CrVF4 [C2/m, No. 12]; r2SCAN+U; density 3.89 g/cc; formation energy with respect to competing phases 19 meV atom⁻¹
ScGeTe [P4/nmm, No. 129]; r2SCAN+rVV10; density 6.18 g/cc; cohesive energy of the solid 4.49 eV/atom; density of states at the Fermi level 0.46 per eV per atom